{"formula": "zincite (zinc oxide)", "case": "Au_Zn center", "xc": "DD-RSH-CAM", "remark": "further charges may be stable", "zero phonon line (hole capture at charge -1) [eV]": 2.51, "relaxation energy (hole capture at charge -1) [eV]": 0.80, "mean phonon energy (hole capture at charge -1) [meV]": 49, "classical barrier to nonradiative capture (hole capture at charge -1) [eV]": 0.92, "emission peak if radiative (hole capture at charge -1) [eV]": 1.71, "emission width at 300 K (hole capture at charge -1) [eV]": 0.54}
{"formula": "orthorhombic RbBaPS4(1 0 0)", "sg": "Pnma, #62", "case": "RbS2-terminated, with Ba beneath", "xc": "r2SCAN+rVV10", "tensile surface stress averaged over directions [N/m]": 0.2}
{"formula": "tetragonal lanthanum nickel oxide LaNiO2(1 0 1)", "sg": "P4/mmm, #123", "case": "terminated by half a layer of O, with LaNiO beneath", "xc": "r2SCAN meta-GGA", "surface energy [J/m2]": 1.09}
{"formula": "monoclinic ordered Sc0.25Al0.75N", "sg": "Cm, #8", "case": "hole trapped by its own lattice distortion", "xc": "r2SCAN meta-GGA", "trapping energy [eV]": 0.29, "level above valence band [eV]": 0.84, "distortion energy [eV]": 0.55, "hopping barrier [eV]": 0.10}